Relaxed structures from a DFT study of the reaction TaCl5 → TaCl4* + Cl* (dissociative adsorption) on bare Rh(111)

They can include metastable forms and reference structures, such as a clean host or a free molecule. Learned potentials proposed many of the starting structures, and made any amorphous part.

A slab (Cl5Rh64Ta, net moment 1.7 μB), relaxed in r2SCAN+rVV10 with the first 32 atoms held:
70
Lattice="10.7142 0 0 -5.3571 9.2788 0 0 0 27.5" pbc="T T F"
Rh 0 1.546 6
Rh 2.679 1.546 6
Rh 5.357 1.546 6
Rh 8.036 1.546 6
Rh -1.339 3.866 6
Rh 1.339 3.866 6
Rh 4.018 3.866 6
Rh 6.696 3.866 6
Rh -2.679 6.186 6
Rh 0 6.186 6
Rh 2.679 6.186 6
Rh 5.357 6.186 6
Rh -4.018 8.506 6
Rh -1.339 8.506 6
Rh 1.339 8.506 6
Rh 4.018 8.506 6
Rh 1.339 0.773 8.187
Rh 4.018 0.773 8.187
Rh 6.696 0.773 8.187
Rh 9.375 0.773 8.187
Rh 0 3.093 8.187
Rh 2.679 3.093 8.187
Rh 5.357 3.093 8.187
Rh 8.036 3.093 8.187
Rh -1.339 5.413 8.187
Rh 1.339 5.413 8.187
Rh 4.018 5.413 8.187
Rh 6.696 5.413 8.187
Rh -2.679 7.732 8.187
Rh 0 7.732 8.187
Rh 2.679 7.732 8.187
Rh 5.357 7.732 8.187
Rh 2.685 0.005 10.322
Rh 8.03 0.002 10.332
Rh -1.336 2.322 10.332
Rh 6.695 2.313 10.332
Rh 2.679 4.64 10.338
Rh 5.354 4.632 10.331
Rh 8.033 4.641 10.337
Rh -4.013 6.962 10.34
Rh -1.332 6.962 10.322
Rh 4.01 6.96 10.331
Rh 5.357 9.276 10.337
Rh 5.37 0.007 10.382
Rh 1.357 2.315 10.355
Rh 4.021 2.301 10.374
Rh 0.004 4.657 10.355
Rh 1.325 6.972 10.373
Rh -0.011 1.552 12.485
Rh 8.067 1.565 12.471
Rh -1.34 3.854 12.485
Rh 1.336 3.864 12.489
Rh 4.009 3.888 12.488
Rh 6.71 3.884 12.483
Rh -2.697 6.185 12.491
Rh 2.693 6.167 12.488
Rh 5.354 6.184 12.487
Rh -4.028 8.49 12.491
Rh -1.368 8.489 12.504
Rh 4.04 8.508 12.483
Rh 2.649 1.536 12.564
Rh 5.365 1.582 12.63
Rh -0.023 6.166 12.564
Rh 1.374 8.495 12.63
Ta -0.365 9.068 14.721
Cl 2.734 0.883 14.854
Cl 5.752 2.114 14.931
Cl -0.546 6.565 14.854
Cl 2.029 8.563 14.931
Cl -0.701 8.873 17.034

A slab (Cl5Rh64Ta, net moment 1.3 μB), relaxed in r2SCAN+rVV10 with the first 32 atoms held:
70
Lattice="10.7142 0 0 -5.3571 9.2788 0 0 0 27.5" pbc="T T F"
Rh 0 1.546 6
Rh 2.679 1.546 6
Rh 5.357 1.546 6
Rh 8.036 1.546 6
Rh -1.339 3.866 6
Rh 1.339 3.866 6
Rh 4.018 3.866 6
Rh 6.696 3.866 6
Rh -2.679 6.186 6
Rh 0 6.186 6
Rh 2.679 6.186 6
Rh 5.357 6.186 6
Rh -4.018 8.506 6
Rh -1.339 8.506 6
Rh 1.339 8.506 6
Rh 4.018 8.506 6
Rh 1.339 0.773 8.187
Rh 4.018 0.773 8.187
Rh 6.696 0.773 8.187
Rh 9.375 0.773 8.187
Rh 0 3.093 8.187
Rh 2.679 3.093 8.187
Rh 5.357 3.093 8.187
Rh 8.036 3.093 8.187
Rh -1.339 5.413 8.187
Rh 1.339 5.413 8.187
Rh 4.018 5.413 8.187
Rh 6.696 5.413 8.187
Rh -2.679 7.732 8.187
Rh 0 7.732 8.187
Rh 2.679 7.732 8.187
Rh 5.357 7.732 8.187
Rh -0.003 0.005 10.33
Rh 2.681 0.001 10.327
Rh 5.364 0.018 10.348
Rh 8.034 0.001 10.319
Rh 1.334 2.317 10.333
Rh 4.036 2.317 10.347
Rh -0.007 4.636 10.344
Rh 2.685 4.635 10.329
Rh 5.357 4.637 10.317
Rh -4.015 6.954 10.33
Rh -1.344 6.956 10.333
Rh 1.339 6.967 10.329
Rh 6.715 2.331 10.426
Rh 9.364 2.329 10.363
Rh 8.038 4.626 10.36
Rh 4.034 6.966 10.358
Rh 0.039 1.542 12.481
Rh 2.663 1.544 12.483
Rh 1.36 3.872 12.483
Rh 3.989 3.872 12.471
Rh -2.661 6.223 12.48
Rh 0.016 6.201 12.484
Rh 2.67 6.181 12.489
Rh 5.339 6.201 12.498
Rh -4.008 8.512 12.486
Rh -1.348 8.495 12.483
Rh 1.332 8.479 12.472
Rh 4.024 8.482 12.492
Rh 5.312 1.521 12.593
Rh 8.049 1.522 12.643
Rh -1.295 3.891 12.576
Rh 6.682 3.887 12.631
Ta 7.378 2.737 14.807
Cl 6.185 4.887 14.83
Cl 8.613 0.629 14.855
Cl 5.273 1.535 14.978
Cl -1.232 3.945 14.959
Cl 7.374 2.765 17.16

A slab (Cl5Rh64Ta, net moment 2.1 μB), relaxed in r2SCAN+rVV10 with the first 32 atoms held:
70
Lattice="10.7142 0 0 -5.3571 9.2788 0 0 0 27.5" pbc="T T F"
Rh 0 1.546 6
Rh 2.679 1.546 6
Rh 5.357 1.546 6
Rh 8.036 1.546 6
Rh -1.339 3.866 6
Rh 1.339 3.866 6
Rh 4.018 3.866 6
Rh 6.696 3.866 6
Rh -2.679 6.186 6
Rh 0 6.186 6
Rh 2.679 6.186 6
Rh 5.357 6.186 6
Rh -4.018 8.506 6
Rh -1.339 8.506 6
Rh 1.339 8.506 6
Rh 4.018 8.506 6
Rh 1.339 0.773 8.187
Rh 4.018 0.773 8.187
Rh 6.696 0.773 8.187
Rh 9.375 0.773 8.187
Rh 0 3.093 8.187
Rh 2.679 3.093 8.187
Rh 5.357 3.093 8.187
Rh 8.036 3.093 8.187
Rh -1.339 5.413 8.187
Rh 1.339 5.413 8.187
Rh 4.018 5.413 8.187
Rh 6.696 5.413 8.187
Rh -2.679 7.732 8.187
Rh 0 7.732 8.187
Rh 2.679 7.732 8.187
Rh 5.357 7.732 8.187
Rh 2.685 0.002 10.331
Rh 10.707 0.001 10.333
Rh -1.327 2.326 10.3
Rh 4.017 2.317 10.338
Rh 6.685 2.312 10.335
Rh 2.677 4.638 10.338
Rh 8.033 4.632 10.333
Rh -4.018 6.959 10.327
Rh -1.334 6.964 10.331
Rh 1.337 6.96 10.338
Rh 2.666 9.273 10.335
Rh 5.374 0.01 10.395
Rh 1.321 2.305 10.369
Rh -0.022 4.631 10.369
Rh 5.372 4.626 10.362
Rh 4.014 6.979 10.362
Rh 8.04 1.549 12.421
Rh 0.01 1.539 12.537
Rh 2.674 1.547 12.486
Rh -1.341 3.879 12.537
Rh 1.338 3.865 12.501
Rh 3.999 3.876 12.484
Rh 6.682 3.915 12.532
Rh -2.678 6.213 12.479
Rh -0.002 6.182 12.486
Rh 2.677 6.165 12.484
Rh 5.351 6.183 12.486
Rh -3.994 8.493 12.479
Rh -1.362 8.492 12.488
Rh 4.053 8.469 12.532
Rh 5.329 1.551 12.67
Rh 1.329 8.479 12.668
Cl 9.727 0.427 14.644
Cl 7.914 3.573 14.643
Ta 7.222 1.079 14.691
Cl 4.964 1.781 15.031
Cl 1.342 8.051 15.031
Cl 7.661 1.332 16.993

A slab (Cl5Rh64Ta, net moment 2.1 μB), relaxed in r2SCAN+rVV10 with the first 32 atoms held:
70
Lattice="10.7142 0 0 -5.3571 9.2788 0 0 0 27.5" pbc="T T F"
Rh 0 1.546 6
Rh 2.679 1.546 6
Rh 5.357 1.546 6
Rh 8.036 1.546 6
Rh -1.339 3.866 6
Rh 1.339 3.866 6
Rh 4.018 3.866 6
Rh 6.696 3.866 6
Rh -2.679 6.186 6
Rh 0 6.186 6
Rh 2.679 6.186 6
Rh 5.357 6.186 6
Rh -4.018 8.506 6
Rh -1.339 8.506 6
Rh 1.339 8.506 6
Rh 4.018 8.506 6
Rh 1.339 0.773 8.187
Rh 4.018 0.773 8.187
Rh 6.696 0.773 8.187
Rh 9.375 0.773 8.187
Rh 0 3.093 8.187
Rh 2.679 3.093 8.187
Rh 5.357 3.093 8.187
Rh 8.036 3.093 8.187
Rh -1.339 5.413 8.187
Rh 1.339 5.413 8.187
Rh 4.018 5.413 8.187
Rh 6.696 5.413 8.187
Rh -2.679 7.732 8.187
Rh 0 7.732 8.187
Rh 2.679 7.732 8.187
Rh 5.357 7.732 8.187
Rh 5.369 0.001 10.345
Rh 4.023 2.316 10.33
Rh 6.69 2.312 10.315
Rh 9.378 2.311 10.335
Rh -2.673 4.631 10.329
Rh 2.678 4.642 10.329
Rh -4.02 6.964 10.324
Rh -1.335 6.961 10.323
Rh 4.01 6.956 10.325
Rh 2.675 0.02 10.362
Rh 10.692 0.005 10.377
Rh 1.325 2.313 10.355
Rh 0.015 4.628 10.365
Rh 5.348 4.632 10.362
Rh 1.346 6.971 10.352
Rh 2.678 9.266 10.368
Rh 2.692 1.512 12.52
Rh 5.368 1.553 12.481
Rh 8.016 1.598 12.542
Rh -1.353 3.885 12.491
Rh 1.317 3.893 12.519
Rh 4.063 3.884 12.515
Rh 6.708 3.875 12.494
Rh -2.674 6.181 12.483
Rh -0.016 6.182 12.483
Rh 2.679 6.187 12.475
Rh 5.386 6.171 12.478
Rh -3.99 8.485 12.485
Rh -1.352 8.49 12.482
Rh -0.002 1.546 12.574
Rh 1.306 8.487 12.636
Rh 4.062 8.46 12.594
Cl 2.741 3.125 14.367
Ta 8.229 0.624 14.658
Cl 4.119 7.81 14.944
Cl -0.281 1.621 15
Cl 0.913 8.521 15.027
Cl 7.36 2.2 16.098

A slab (Cl5Rh64Ta, net moment 1.9 μB), relaxed in r2SCAN+rVV10 with the first 32 atoms held:
70
Lattice="10.7142 0 0 -5.3571 9.2788 0 0 0 27.5" pbc="T T F"
Rh 0 1.546 6
Rh 2.679 1.546 6
Rh 5.357 1.546 6
Rh 8.036 1.546 6
Rh -1.339 3.866 6
Rh 1.339 3.866 6
Rh 4.018 3.866 6
Rh 6.696 3.866 6
Rh -2.679 6.186 6
Rh 0 6.186 6
Rh 2.679 6.186 6
Rh 5.357 6.186 6
Rh -4.018 8.506 6
Rh -1.339 8.506 6
Rh 1.339 8.506 6
Rh 4.018 8.506 6
Rh 1.339 0.773 8.187
Rh 4.018 0.773 8.187
Rh 6.696 0.773 8.187
Rh 9.375 0.773 8.187
Rh 0 3.093 8.187
Rh 2.679 3.093 8.187
Rh 5.357 3.093 8.187
Rh 8.036 3.093 8.187
Rh -1.339 5.413 8.187
Rh 1.339 5.413 8.187
Rh 4.018 5.413 8.187
Rh 6.696 5.413 8.187
Rh -2.679 7.732 8.187
Rh 0 7.732 8.187
Rh 2.679 7.732 8.187
Rh 5.357 7.732 8.187
Rh 5.356 0.005 10.332
Rh 8.039 0.005 10.334
Rh -1.343 2.332 10.34
Rh 4.022 2.325 10.33
Rh 6.689 2.308 10.34
Rh -0.017 4.637 10.349
Rh 2.684 4.637 10.335
Rh 5.362 4.643 10.338
Rh 1.339 6.957 10.333
Rh -5.353 9.275 10.332
Rh -2.68 9.276 10.326
Rh 1.352 2.314 10.356
Rh -2.671 4.647 10.366
Rh 4.031 6.95 10.351
Rh 6.698 6.94 10.381
Rh -1.338 6.974 10.357
Rh -0.004 1.538 12.481
Rh 8.036 1.525 12.483
Rh 2.641 1.574 12.52
Rh 5.388 1.559 12.517
Rh 1.343 3.879 12.484
Rh 3.999 3.886 12.486
Rh 0.028 6.193 12.482
Rh 2.664 6.191 12.486
Rh -4.053 8.526 12.483
Rh -1.316 8.501 12.493
Rh 1.371 8.494 12.488
Rh 4.011 8.517 12.488
Rh 6.668 3.829 12.552
Rh -1.311 3.852 12.612
Rh -2.664 6.242 12.606
Rh 5.331 6.202 12.589
Cl 4.009 0.805 14.367
Ta 7.264 4.537 14.687
Cl -1.272 3.529 15.022
Cl 5.263 5.913 15.004
Cl -2.292 6.649 14.98
Cl 6.361 3.022 16.166

A slab (Cl5Rh64Ta, net moment 1.7 μB), relaxed in r2SCAN+rVV10 with the first 32 atoms held:
70
Lattice="10.7142 0 0 -5.3571 9.2788 0 0 0 27.5" pbc="T T F"
Rh 0 1.546 6
Rh 2.679 1.546 6
Rh 5.357 1.546 6
Rh 8.036 1.546 6
Rh -1.339 3.866 6
Rh 1.339 3.866 6
Rh 4.018 3.866 6
Rh 6.696 3.866 6
Rh -2.679 6.186 6
Rh 0 6.186 6
Rh 2.679 6.186 6
Rh 5.357 6.186 6
Rh -4.018 8.506 6
Rh -1.339 8.506 6
Rh 1.339 8.506 6
Rh 4.018 8.506 6
Rh 1.339 0.773 8.187
Rh 4.018 0.773 8.187
Rh 6.696 0.773 8.187
Rh 9.375 0.773 8.187
Rh 0 3.093 8.187
Rh 2.679 3.093 8.187
Rh 5.357 3.093 8.187
Rh 8.036 3.093 8.187
Rh -1.339 5.413 8.187
Rh 1.339 5.413 8.187
Rh 4.018 5.413 8.187
Rh 6.696 5.413 8.187
Rh -2.679 7.732 8.187
Rh 0 7.732 8.187
Rh 2.679 7.732 8.187
Rh 5.357 7.732 8.187
Rh 8.041 0.01 10.345
Rh 1.335 2.309 10.338
Rh 4.027 2.308 10.329
Rh 6.692 2.316 10.32
Rh -0.003 4.635 10.33
Rh 2.68 4.629 10.326
Rh 8.029 4.64 10.345
Rh -4.014 6.958 10.326
Rh 1.336 6.967 10.323
Rh 4.023 6.964 10.327
Rh 0.015 0.009 10.375
Rh 5.341 0.007 10.359
Rh 9.379 2.308 10.364
Rh 5.363 4.637 10.353
Rh -1.347 6.975 10.354
Rh -2.686 9.268 10.369
Rh 8.031 1.538 12.528
Rh 5.358 1.558 12.513
Rh -1.322 3.894 12.475
Rh 1.343 3.891 12.485
Rh 3.99 3.886 12.486
Rh 6.692 3.881 12.537
Rh -2.678 6.168 12.479
Rh 0.007 6.176 12.481
Rh 2.67 6.181 12.481
Rh 5.338 6.17 12.482
Rh 1.348 8.47 12.473
Rh 3.987 8.486 12.483
Rh -0.025 1.56 12.589
Rh 2.692 1.595 12.559
Rh -4.061 8.465 12.6
Rh -1.316 8.481 12.606
Cl 6.723 2.333 14.414
Ta 2.267 0.725 14.678
Cl 0.077 1.735 15.013
Cl -4.314 7.896 14.951
Cl -1.128 8.619 15.025
Cl 3.149 2.285 16.128

A slab (Cl5Rh64Ta, net moment 2 μB), relaxed in r2SCAN+rVV10 with the first 32 atoms held:
70
Lattice="10.7142 0 0 -5.3571 9.2788 0 0 0 27.5" pbc="T T F"
Rh 0 1.546 6
Rh 2.679 1.546 6
Rh 5.357 1.546 6
Rh 8.036 1.546 6
Rh -1.339 3.866 6
Rh 1.339 3.866 6
Rh 4.018 3.866 6
Rh 6.696 3.866 6
Rh -2.679 6.186 6
Rh 0 6.186 6
Rh 2.679 6.186 6
Rh 5.357 6.186 6
Rh -4.018 8.506 6
Rh -1.339 8.506 6
Rh 1.339 8.506 6
Rh 4.018 8.506 6
Rh 1.339 0.773 8.187
Rh 4.018 0.773 8.187
Rh 6.696 0.773 8.187
Rh 9.375 0.773 8.187
Rh 0 3.093 8.187
Rh 2.679 3.093 8.187
Rh 5.357 3.093 8.187
Rh 8.036 3.093 8.187
Rh -1.339 5.413 8.187
Rh 1.339 5.413 8.187
Rh 4.018 5.413 8.187
Rh 6.696 5.413 8.187
Rh -2.679 7.732 8.187
Rh 0 7.732 8.187
Rh 2.679 7.732 8.187
Rh 5.357 7.732 8.187
Rh 1.344 2.323 10.333
Rh 4.019 2.32 10.333
Rh 6.692 2.313 10.33
Rh 9.369 2.318 10.338
Rh 0.006 4.637 10.32
Rh 5.354 4.639 10.328
Rh -4.017 6.957 10.333
Rh 4.007 6.956 10.345
Rh 2.681 9.275 10.318
Rh 5.35 9.272 10.334
Rh 5.351 0.009 10.364
Rh 2.689 4.648 10.387
Rh 8.022 4.632 10.357
Rh 1.337 6.948 10.364
Rh -1.321 6.964 10.371
Rh -2.667 9.275 10.351
Rh -0.004 1.541 12.492
Rh 2.638 1.539 12.484
Rh 5.36 1.532 12.506
Rh 8.066 1.536 12.494
Rh -1.342 3.839 12.48
Rh 1.323 3.836 12.484
Rh 3.989 3.87 12.514
Rh 6.728 3.886 12.522
Rh -2.706 6.186 12.482
Rh 5.371 6.217 12.48
Rh -4.032 8.508 12.487
Rh 4.032 8.524 12.486
Rh -0.045 6.145 12.59
Rh 2.703 6.172 12.617
Rh -1.371 8.513 12.583
Rh 1.359 8.549 12.552
Cl 5.359 3.106 14.376
Ta 1.011 7.643 14.672
Cl -0.203 5.532 14.947
Cl 2.986 6.291 15.028
Cl -1.205 8.621 15.006
Cl 1.85 9.233 16.115
